Simulation summary

Formula  Space group  Theory  Result
VCuK<sub>2</sub>Se<sub>4</sub>  Fddd  r²SCAN+rVV10  elastic modulus c<sub>44</sub> 5.4 GPa; elastic modulus c<sub>55</sub> 7.4 GPa; elastic modulus c<sub>66</sub> 17.1 GPa
IrEu<sub>2</sub>LiO<sub>6</sub>  P2<sub>1</sub>/c  r2SCAN meta-GGA  elastic modulus c<sub>44</sub> 79.7 GPa; elastic modulus c<sub>55</sub> 63.7 GPa; elastic modulus c<sub>66</sub> 53.3 GPa; elastic modulus c<sub>15</sub> 5.3 GPa; elastic modulus c<sub>25</sub> -1.2 GPa; elastic modulus c<sub>35</sub> -3.8 GPa
Ga<sub>3</sub>Ag<sub>2</sub>Ba<sub>2</sub>  C2/m  r2SCAN meta-GGA  elastic modulus c<sub>44</sub> 12.6 GPa; elastic modulus c<sub>55</sub> 15.7 GPa; elastic modulus c<sub>66</sub> 26.4 GPa; elastic modulus c<sub>15</sub> 1.4 GPa; elastic modulus c<sub>25</sub> -8.3 GPa; elastic modulus c<sub>35</sub> -10.2 GPa
C<sub>6</sub>H<sub>5</sub>NO<sub>5</sub>S  P-1  r²SCAN+rVV10  elastic modulus c<sub>45</sub> 2.4 GPa; elastic modulus c<sub>46</sub> 5.1 GPa; elastic modulus c<sub>56</sub> 2.5 GPa
AlYSi<sub>2</sub>  P-3m1  r2SCAN meta-GGA  elastic modulus c<sub>11</sub> 142 GPa; elastic modulus c<sub>12</sub> 74.6 GPa; elastic modulus c<sub>13</sub> 51.1 GPa; elastic modulus c<sub>33</sub> 128 GPa; elastic modulus c<sub>44</sub> 52.7 GPa; elastic modulus c<sub>14</sub> 12.1 GPa
Ruddlesden-Popper ZrBa<sub>2</sub>S<sub>4</sub>  -  r²SCAN+rVV10  elastic modulus c<sub>11</sub> 131 GPa; elastic modulus c<sub>12</sub> 25.2 GPa; elastic modulus c<sub>13</sub> 32.5 GPa; elastic modulus c<sub>33</sub> 120 GPa; elastic modulus c<sub>44</sub> 23.1 GPa; elastic modulus c<sub>66</sub> 26.5 GPa
V<sub>2</sub>O<sub>4</sub>B  P2<sub>1</sub>/c  r²SCAN+U  elastic modulus c<sub>46</sub> 9.7 GPa
C<sub>2</sub>H<sub>6</sub>MnO<sub>6</sub>P<sub>2</sub>  P-1  r²SCAN+rVV10  elastic modulus c<sub>24</sub> -5.4 GPa; elastic modulus c<sub>25</sub> -3.8 GPa; elastic modulus c<sub>26</sub> -12.2 GPa; elastic modulus c<sub>34</sub> -13.8 GPa; elastic modulus c<sub>35</sub> -16.3 GPa; elastic modulus c<sub>36</sub> 8.3 GPa
NbTi<sub>3</sub>C<sub>4</sub>  Cmmm  r2SCAN meta-GGA  elastic modulus c<sub>11</sub> 548 GPa; elastic modulus c<sub>12</sub> 132 GPa; elastic modulus c<sub>13</sub> 144 GPa; elastic modulus c<sub>22</sub> 573 GPa; elastic modulus c<sub>23</sub> 131 GPa; elastic modulus c<sub>33</sub> 554 GPa
AuCuTiZr  P4mm  r2SCAN meta-GGA  elastic modulus c<sub>11</sub> 177 GPa; elastic modulus c<sub>12</sub> 101 GPa; elastic modulus c<sub>13</sub> 111 GPa; elastic modulus c<sub>33</sub> 206 GPa; elastic modulus c<sub>44</sub> 77.5 GPa; elastic modulus c<sub>66</sub> 75.6 GPa
Pd<sub>6</sub>La<sub>2</sub>Ge  R-3m  r2SCAN meta-GGA  elastic modulus c<sub>11</sub> 173 GPa; elastic modulus c<sub>12</sub> 85.8 GPa; elastic modulus c<sub>13</sub> 102 GPa; elastic modulus c<sub>33</sub> 168 GPa; elastic modulus c<sub>44</sub> 31.5 GPa; elastic modulus c<sub>14</sub> -0.6 GPa
RuNi<sub>8</sub>  I4/mmm  r2SCAN meta-GGA  elastic modulus c<sub>11</sub> 397 GPa; elastic modulus c<sub>12</sub> 94.5 GPa; elastic modulus c<sub>13</sub> 174 GPa; elastic modulus c<sub>33</sub> 310 GPa; elastic modulus c<sub>44</sub> 147 GPa; elastic modulus c<sub>66</sub> 62.6 GPa
InFeBi<sub>2</sub>O<sub>6</sub>  R3  r²SCAN+U  elastic modulus c<sub>11</sub> 197 GPa; elastic modulus c<sub>12</sub> 120 GPa; elastic modulus c<sub>13</sub> 45.9 GPa; elastic modulus c<sub>33</sub> 131 GPa; elastic modulus c<sub>44</sub> 35.0 GPa; elastic modulus c<sub>14</sub> 18.5 GPa
PdPt<sub>2</sub>Ge  C2/m  r2SCAN meta-GGA  elastic modulus c<sub>46</sub> 14.5 GPa
La<sub>3</sub>Ba<sub>2</sub>Te<sub>6</sub>  C2/m  r²SCAN+rVV10  elastic modulus c<sub>44</sub> 26.3 GPa; elastic modulus c<sub>55</sub> 26.8 GPa; elastic modulus c<sub>66</sub> 19.7 GPa; elastic modulus c<sub>15</sub> -13.3 GPa; elastic modulus c<sub>25</sub> 11.8 GPa; elastic modulus c<sub>35</sub> -0.6 GPa
Cu<sub>10</sub>BaP<sub>4</sub>  C2/m  r2SCAN meta-GGA  elastic modulus c<sub>11</sub> 138 GPa; elastic modulus c<sub>12</sub> 68.4 GPa; elastic modulus c<sub>13</sub> 72.3 GPa; elastic modulus c<sub>22</sub> 179 GPa; elastic modulus c<sub>23</sub> 84.0 GPa; elastic modulus c<sub>33</sub> 187 GPa
MnAsO<sub>4</sub>  Cmmm  r²SCAN+U  elastic modulus c<sub>44</sub> 59.7 GPa; elastic modulus c<sub>55</sub> 168 GPa; elastic modulus c<sub>66</sub> 30.3 GPa
Ag<sub>6</sub>TeO<sub>8</sub>  R-3  r2SCAN meta-GGA  elastic modulus c<sub>15</sub> 4.5 GPa
NiZr<sub>2</sub>P<sub>2</sub>  P6<sub>3</sub>/mmc  r2SCAN meta-GGA  elastic modulus c<sub>11</sub> 309 GPa; elastic modulus c<sub>12</sub> 121 GPa; elastic modulus c<sub>13</sub> 114 GPa; elastic modulus c<sub>33</sub> 216 GPa; elastic modulus c<sub>44</sub> 109 GPa
AgCu<sub>3</sub>  P-1  r2SCAN meta-GGA  elastic modulus c<sub>44</sub> 47.4 GPa; elastic modulus c<sub>55</sub> 54.3 GPa; elastic modulus c<sub>66</sub> 30.2 GPa; elastic modulus c<sub>14</sub> 7.0 GPa; elastic modulus c<sub>15</sub> -12.0 GPa; elastic modulus c<sub>16</sub> 21.4 GPa
TaBi<sub>2</sub>YO<sub>7</sub>  Imma  r2SCAN meta-GGA  elastic modulus c<sub>11</sub> 206 GPa; elastic modulus c<sub>12</sub> 107 GPa; elastic modulus c<sub>13</sub> 88.2 GPa; elastic modulus c<sub>22</sub> 369 GPa; elastic modulus c<sub>23</sub> 125 GPa; elastic modulus c<sub>33</sub> 236 GPa
Zn<sub>2</sub>Pt<sub>9</sub>V  P4/mmm  r2SCAN meta-GGA  elastic modulus c<sub>11</sub> 342 GPa; elastic modulus c<sub>12</sub> 194 GPa; elastic modulus c<sub>13</sub> 197 GPa; elastic modulus c<sub>33</sub> 330 GPa; elastic modulus c<sub>44</sub> 114 GPa; elastic modulus c<sub>66</sub> 115 GPa
PdNbTa<sub>6</sub>  Cmmm  r2SCAN meta-GGA  elastic modulus c<sub>11</sub> 286 GPa; elastic modulus c<sub>12</sub> 161 GPa; elastic modulus c<sub>13</sub> 162 GPa; elastic modulus c<sub>22</sub> 268 GPa; elastic modulus c<sub>23</sub> 168 GPa; elastic modulus c<sub>33</sub> 272 GPa
BaMgS<sub>2</sub>O<sub>8</sub>  R-3  r2SCAN meta-GGA  elastic modulus c<sub>11</sub> 124 GPa; elastic modulus c<sub>12</sub> 30.4 GPa; elastic modulus c<sub>13</sub> 39.6 GPa; elastic modulus c<sub>33</sub> 69.3 GPa; elastic modulus c<sub>44</sub> 43.1 GPa; elastic modulus c<sub>14</sub> 13.0 GPa